Relaxed structures from a DFT study of RuO4 adsorbed on Ge(100)-(2×1), with one H on each dimer atom

They can include metastable forms and reference structures, such as a clean host or a free molecule. Learned potentials proposed many of the starting structures, and made any amorphous part.

A slab (Ge56H24O4Ru), relaxed in r2SCAN+rVV10 with the first 32 atoms held:
85
Lattice="11.3135 0 0 0 11.3135 0 0 0 28" pbc="T T F"
H 3.677 0.849 5.007
H 9.331 0.846 5
H 4.808 1.98 5.007
H 10.467 1.982 5
H 0.846 3.674 5
H 6.505 3.677 5.007
H 1.982 4.811 5
H 7.637 4.808 5.007
H 3.674 6.503 5
H 9.334 6.505 5.007
H 4.811 7.639 5
H 10.465 7.637 5.007
H 0.849 9.334 5.007
H 6.503 9.331 5
H 1.98 10.465 5.007
H 7.639 10.467 5
Ge 2.828 0 5.937
Ge 8.485 0 5.937
Ge 0 2.828 5.937
Ge 5.657 2.828 5.937
Ge 2.828 5.657 5.937
Ge 8.485 5.657 5.937
Ge 0 8.485 5.937
Ge 5.657 8.485 5.937
Ge 1.414 1.414 7.352
Ge 7.071 1.414 7.352
Ge 4.243 4.243 7.352
Ge 9.899 4.243 7.352
Ge 1.414 7.071 7.352
Ge 7.071 7.071 7.352
Ge 4.243 9.899 7.352
Ge 9.899 9.899 7.352
Ge 0.004 0.007 8.765
Ge 8.483 2.813 8.75
Ge 2.8 2.859 8.753
Ge 0.022 5.637 8.753
Ge 5.643 5.663 8.769
Ge 2.85 8.476 8.762
Ge 8.465 8.503 8.753
Ge 5.686 11.283 8.761
Ge 4.244 1.422 10.066
Ge 7.049 4.211 10.134
Ge 9.898 7.07 10.082
Ge 1.46 9.922 10.143
Ge 9.875 1.404 10.193
Ge 1.411 4.253 10.248
Ge 4.255 7.089 10.232
Ge 7.074 9.881 10.257
Ge 8.476 5.657 11.447
Ge 0.006 8.486 11.444
Ge 2.888 0.069 11.521
Ge 5.611 2.774 11.515
Ge 11.241 2.833 11.629
Ge 2.852 5.684 11.678
Ge 5.658 8.48 11.73
Ge 8.502 11.301 11.679
Ge 1.38 1.374 12.935
Ge 6.974 1.415 13.036
Ge 4.301 4.199 13.01
Ge 9.786 4.293 12.978
Ge 7.157 6.976 13.028
Ge 1.358 7.158 12.983
Ge 9.968 9.8 13.011
Ge 4.268 10.071 13.08
Ge 10.821 6.135 14.229
Ge 2.311 9.065 14.231
Ge 0.516 10.804 14.238
Ge 2.869 2.698 14.297
Ge 7.938 3.302 14.29
Ge 6.199 5.097 14.281
Ge 9.063 7.895 14.267
O 7.158 9.942 14.567
Ru 5.976 11.101 14.688
O 3.863 1.383 14.984
H 2.195 3.433 15.478
H 8.423 3.019 15.714
H 5.807 5.481 15.719
H 11.216 5.741 15.663
H 8.753 8.236 15.73
H 2.605 8.681 15.702
H 0.165 11.195 15.684
O 6.27 1.274 15.843
H 3.932 10.29 16.06
O 4.776 10.709 16.288
Ge 4.632 1.388 16.698
